Calculated properties

DFT-HSE06 gives a (110)-oriented surface of TaCoBaO5 (space group C2/c) (film 10.6 angstroms in thickness) a VBM depth below vacuum of 5.76 eV. EAM (force field) gives Cu6Ni3CoPt2 (space group Cm) a bulk modulus K of 164 GPa.